Computed values

Within ωB97X-D3(BJ), an intermediate of the gas-phase protolysis Ti(N(CH3)2)3Cp + HCl → Ti(N(CH3)2)2CpCl + HN(CH3)2 (singlet, whose only reacting bonds are the old Ti-N and the new H-N, off the path) is found to have a H–N distance (bond formed in the reaction) of 1.07 angstrom and a MBO of the H–N bond that forms in the reaction of 0.75.
gaseous Co(iPr-amd) (name: (N,N'-diisopropylacetamidinato)cobalt) was studied in ωB97M-V//ωB97X-D3(BJ), where its multiplicity of the electronic ground state equals 3.
the reaction RuCp2* → Ru(cyclo[CCHCHCHCH])(Cp)* + H* on Ru(0001) precovered with 1.9 (Cp) per nm² (1.59 nm² cell) was studied in r2SCAN+rVV10//rev-vdW-DF2 (remark: the same calculation in rev-vdW-DF2 missed its lab check on clean surfaces' barriers; any barrier to entering the layer is left out; the top lies below the separated reactants or products), where its transition-state energy relative to the gas-phase reactant equals -0.81 eV.
Within r2SCAN ΔSCF, the metal atom (of those within 4 Å) whose 1s level changes most at interstitial H (charge +1) in amorphous In-Ga-Zn oxide (In:Ga:Zn = 1:3:2) (remark: not checked against measurements; a learned potential made the glass) is found to have a 1σ scatter in ΔE$_{B}$(Ga 2p) over 8 sites where the atom is Ga of 0.24 eV and a 1σ scatter in ΔE$_{B}$(Zn 2p) over 10 sites where the atom is Zn of 0.32 eV.